Computed values

KInMo<sub>2</sub>O<sub>8</sub> (space group #164) by r²SCAN → direction-averaged optical dielectric constant 2.949, n<sub>avg</sub> (long-wavelength limit, mean over directions) 1.717
Y<sub>4</sub>Ir<sub>3</sub>Pd (space group #123) by HSE → elastic constant C<sub>33</sub> 205.9 GPa, elastic constant C<sub>44</sub> 54.28 GPa, ν<sub>VRH</sub> 0.332, longitudinal acoustic velocity (polycrystalline average) 4.234 km s⁻¹, aggregate shear-wave velocity V<sub>S</sub> 2.126 km s⁻¹, θ<sub>D</sub>^el 261.0 K
GdSnN (space group #129), at 0.5 gigapascals by GGA-PBEsol → cell volume per atom 21.0 Å³/atom
zinc aluminum selenide (space group #121), (110) biaxial strain, ε = +2% by r²SCAN → E(ε) − E(0) 6.301 meV/atom, average in-plane normal stress (+ tensile, − compressive) 2.036 GPa